DFT results

Compound; Space group; Method; Remark; E_form [eV atom⁻¹]
CoRh; Amm2; OFR2; doubtful: it includes the strain energy of another functional's geometry; 0.07
NbVO₅; P2₁/m; rVV10; -; -2.59
Sc₂SbTe; R-3m; AM05; -; -1.07
MgAuF₄; P2₁/c; SevenNet-l3i5 (machine-learned potential); -; -2.19
hexagonal molybdenum phosphide; -; PET-MAD-S 1.6 (machine-learned potential); -; -0.70
RbCsHg2As2; P-3m1; r²SCAN; -; -0.46
NaSr₂AsO; P4/mmm; WC; -; -1.73
Zn₅STe₄; R3m; r2SCAN+SOC; doubtful: it includes the strain energy of another functional's geometry; -0.59
Ti₆Ru₂Zn₃Cd; I4mm; MACE-MPA-0 (machine-learned potential); -; -0.30
HfSn₃O₈; P2/m; PBEsol; -; -2.18
RhAlF₆; R-3; RPA@r2SCAN; -; -2.68
In₃Ga₂P₂Sb₃; R3m; r²SCAN; -; -0.17
Li2TeF6; P-31m; LDA; -; -2.69
NaZr2SbTe2; R-3m; TPSS; doubtful: it includes the strain energy of another functional's geometry; -0.88
Sc₄Ge₂Br₃Cl; Cm; TM; doubtful: it includes the strain energy of another functional's geometry; -1.52
CsAgPbF₆; P312; r2SCAN+rVV10; -; -2.17
Rb₂CdZnAs₂; P-6m2; HSE06; -; -0.47
Ga5PAs4; Imm2; PBEsol; -; -0.33
K₂CaTiS₄; P2/m; BEEF-vdW; -; -1.55
BeCd₃SeTe₃; Amm2; MACE-MPA-0 (machine-learned potential); -; -0.47
BaS₂O₆; R3; SCAN+rVV10; -; -1.99
TaZr₃CN₃; Pmm2; PET-OMat-S (machine-learned potential); -; -1.46
Na₂SnTeO₆; R3; r2SCAN+D3(BJ); doubtful: it includes the strain energy of another functional's geometry; -1.73
Rh₅Al; P4/mmm; PBEsol; -; -0.28